Computed values

tetragonal SrBaK2Sb2 (P-4m2, tetragonal) | DFT (PBEsol) (remark: doubtful) | average high-frequency dielectric constant 6.217 | long-wavelength index of refraction (isotropic average) 2.493
CuPt-ordered GaAlAs2 (R3m), at 1.5 GPa | GFN1-xTB (tight binding) | mean atomic volume 22 A^3/atom